Computed values

karrooite (magnesium dititanate) by Boltzmann equation in r2SCAN => share of the lattice thermal conductivity that is tunnelling between modes at 300 K by the Boltzmann equation in r2SCAN 7.18 %, ratio of the best direction's lattice thermal conductivity to the worst's at 300 K by the Boltzmann equation in r2SCAN 1.18, lattice thermal conductivity in r2SCAN at 300 K in the worst direction 9.24 W/(m K), mean width of the phonons, as a share of their frequency, at 300 K by the Boltzmann equation in r2SCAN 2.89 %, mean lattice thermal conductivity at 300 K by the Boltzmann equation in r2SCAN 9.93 W/(m K)
stannite CuZn2InS4 (I-42m, #121) by Boltzmann equation in r2SCAN => share of the lattice thermal conductivity that is tunnelling between modes at 300 K by the Boltzmann equation in r2SCAN 1.30 %, ratio of the best direction's lattice thermal conductivity to the worst's at 300 K by the Boltzmann equation in r2SCAN 1.01, lattice thermal conductivity in its worst direction at 300 K by the Boltzmann equation in r2SCAN 13.44 W/(m K), mean width of the phonons, as a share of their frequency, in r2SCAN at 300 K 1.5 %, mean lattice thermal conductivity at 300 K by the Boltzmann equation in r2SCAN 13.55 W/(m K)
W5N6 (P63/mcm, #193) by Boltzmann equation in r2SCAN+rVV10 => share of the lattice thermal conductivity that is tunnelling between modes at 300 K by the Boltzmann equation in r2SCAN 1.10 %, mean width of the phonons, as a share of their frequency, at 300 K by the Boltzmann equation in r2SCAN 0.24 %
CaGe4O9 (C2) by Boltzmann equation in r2SCAN => share of the lattice thermal conductivity that is tunnelling between modes at 300 K by the Boltzmann equation in r2SCAN 9.00 %, ratio of the best direction's lattice thermal conductivity to the worst's at 300 K by the Boltzmann equation in r2SCAN 2.48, lattice thermal conductivity in its worst direction at 300 K by the Boltzmann equation in r2SCAN 3.13 W/(m K), mean width of the phonons, as a share of their frequency, at 300 K by the Boltzmann equation in r2SCAN 1.90 %, mean lattice thermal conductivity in r2SCAN at 300 K 4.76 W/(m K)